1. cubic Fe [Fm-3m]: rSCAN (remark: doubtful) density of states within about 0.2 eV of the Fermi energy 1.580 states/eV per atom, mean Fermi speed 3.812 10⁵ m/s
2. triclinic Rb [P1]: PBE density of states within about 0.2 eV of the Fermi energy 0.887 states/eV per atom, energy difference ΔE with respect to the I41/amd phase -56.77 meV per atom
3. trigonal ordered Ga0.5Al0.5As0.5P1.5 [P3m1]: PBE density of states within about 0.2 eV of the Fermi energy 0.168 states/eV per atom
4. NbOS, 2D form, under an in-plane biaxial strain of +1.2%: r2SCAN density of states within about 0.2 eV of the Fermi energy 1.177 states/eV per atom, total energy per atom referenced to zero strain 5.122 meV per atom, average in-plane stress (tensile positive) 2.450 N/m
5. hexagonal TiMoN2 [P-6m2], ε_biax = +1.6% in the (0001) plane: LAK density of states within about 0.2 eV of the Fermi energy 0.287 states/eV per atom, mean Fermi speed 2.047 10⁵ m/s
6. rock-salt NbC: PBE density of states within about 0.2 eV of the Fermi energy 0.371 states/eV per atom, mean Fermi speed 8.037 10⁵ m/s
7. trigonal InGaNBi [P3m1], [11-20]–[1-100] shear strain: +1.12%: rev-vdW-DF2 density of states within about 0.2 eV of the Fermi energy 0.202 states/eV per atom, mean Fermi speed 9.493 10⁵ m/s, total energy per atom referenced to zero strain 0.228 meV per atom, shearing stress (τ) 0.272 GPa
8. trigonal CuAl2CGe [P3m1]: PBEsol density of states within about 0.2 eV of the Fermi energy 0.253 states/eV per atom